## Co3Si5 [C2/m]
r2SCAN+DMFT at 600 K with a fixed double counting, paramagnetic results
DMFT gap in the paramagnetic phase: 0.0 eV
m*/m_DFT from DMFT: 1.10
Sommerfeld coefficient γ per formula unit from DMFT: 4.0 mJ/(mol K²)
largest equal-time local moment ⟨m_z²⟩^(1/2) from dynamical mean-field theory (DMFT): 1.28 Bohr magnetons
largest dynamically screened local magnetic moment along a single axis in the paramagnetic phase (DMFT): 0.07 Bohr magnetons

## V6AsP [Pm-3]
r²SCAN results
modulus of rigidity (G): 129 GPa
Young's modulus of elasticity: 323 GPa

## CrO4Tc [I4_1md]
r²SCAN results
D_calc: 5.76 g/cm³
E_compound − E_competing phases: -7 meV atom⁻¹
cohesive energy per atom: 5.47 eV per atom

## Cd3Fe2Li5Mn2Rb7Se14 [C2]
r2SCAN+rVV10 results
bulk modulus K: 26 GPa

## CNbO4 [P4_2/mnm]
r2SCAN+rVV10 results
net spin moment: 0.00 μ_B/atom

## MgScNb3VN6 [P6322], double counting: following, bands: pbesol, kelvin: 600
PBEsol+DMFT at 600 K, paramagnetic results
DMFT gap in the paramagnetic phase: 0.0 eV
m*/m_DFT from DMFT: 2.90
Sommerfeld coefficient γ per formula unit from DMFT: 64.2 mJ/(mol K²)
largest dynamically screened local magnetic moment along a single axis in the paramagnetic phase (DMFT): 1.50 Bohr magnetons
largest equal-time local moment ⟨m_z²⟩^(1/2) from dynamical mean-field theory (DMFT): 2.15 Bohr magnetons

## Mn2NbSn [Fm-3m]
r²SCAN results
bulk modulus K: 115 GPa

## FeO6RuSr2 [P1]
r²SCAN results
calculated E_gap: 1.03 eV

## BeTa2O6 [P321]
r²SCAN results
formation energy: -2.99 eV per atom

## H2HfN4Ta2 [R-3m]
GGA-PBEsol results
net spin moment: 0.00 μ_B/atom

## CrMoO3(100) slab [P2/c]
r2SCAN+U results
surface energy: 1.62 J/m²

## BiSnTe [P-3m1]
r2SCAN+rVV10 results
modulus of rigidity (G): 18 GPa
Young's modulus of elasticity: 44 GPa

## CoH3Ti [Cmcm]
r²SCAN results
modulus of rigidity (G): 81 GPa
Young's modulus of elasticity: 207 GPa

## Cl7PrZr [P-1]
r2SCAN+rVV10 results
volume: 31.1 Å^3/atom

## Ga2Sr2Te5 [Pna2_1]
r²SCAN results
calculated E_g (direct): 1.65 eV

## ordered GaSb0.5As0.5(110) slab [I-42d]
r2SCAN+rVV10 results
surface energy: 0.75 J/m²

## Ca2GePd3 [R-3m]
the RPA on formation and cohesion (on r2SCAN's orbitals) results
RPA atomization energy per atom: 3.72 eV per atom
formation energy E_f at the RPA level: -0.77 eV per atom

## Al15C12Cr [R3m]
GGA-PBEsol results
D_calc: 3.11 g/cm³
E_compound − E_competing phases: 87 meV atom⁻¹
density of states at the Fermi level: 0.12 per eV per atom

## Zn3AuInO5 [P3m1]
HSE results
calculated E_g (direct): 2.28 eV
calculated band gap including spin-orbit coupling: 1.05 eV

## O4PtTi(010) slab [Cmmm]
r²SCAN results
surface energy: 1.26 J/m²

## W2N3 [Cm], (111) surface
r²SCAN results
surface energy: 2.31 J/m²

## Li2MnNiO8P2 [P2_1/m]
r2SCAN+U results
formation energy: -2.39 eV per atom

## Ag4Se [P21/m]
r2SCAN+rVV10 results
D_calc: 9.27 g/cm³
E_compound − E_competing phases: 16 meV atom⁻¹
cohesive energy per atom: 3.13 eV per atom
density of states at the Fermi level: 0.16 per eV per atom

## O7Si2Sr3 [I4/mmm]
HSE results
calculated E_gap: 5.62 eV